1. Ga3OCl5 (P-1): r2SCAN bulk elastic modulus 7 GPa